Calculated properties

## 4H-SiC (space group P63mc), Be on Si's site next to P on Si's site, 4H polytype, charge -1, on the Si site with 4 C at 1.88 to 1.89 Å and the Si site with 4 C at 1.89 to 1.90 Å, atom: Be with 4 C at 1.87 to 1.97 Å, part of the defect
r2SCAN ΔSCF results
remark: such values missed their lab check, which had only other elements; functionals differ on Be's initial-state shifts
initial-state part of the Be 1s shift (relative to Be on Si's site at charge -2): 0.47 eV
final-state (screening) part of the Be 1s shift (relative to Be on Si's site at charge -2): 0.02 eV

## wurtzite GaN (space group P63mc), B_Ga–Be_i complex, charge 0, atom: Be with 2 N at 1.64 to 1.66 Å, 1 B at 2.00 Å and 1 Ga at 2.09 Å, part of the defect
r2SCAN ΔSCF results
remark: such values missed their lab check, which had only other elements; functionals differ on Be's initial-state shifts
initial-state part of the Be 1s shift (relative to Be on Ga's site at charge -1): 0.31 eV
final-state (screening) part of the Be 1s shift (relative to Be on Ga's site at charge -1): -0.47 eV